Simulation summary

AuS (Fm-3m); r2SCAN+D3(BJ); bulk elastic modulus 123 GPa
Sc3PSe2 (C2/c); MACE-MPA-0 (machine-learned potential); bulk elastic modulus 75 GPa
Al2PAs (R3m), -2.4% (10-10) biaxial strain, out-of-plane dimension fixed; DFT (r2SCAN); computed lowest direct bandgap 2.451 eV
LaAg5Se4 (C2/m), +1.6% biaxial strain in the (100) plane; hybrid DFT (HSE06); computed lowest direct bandgap 0.660 eV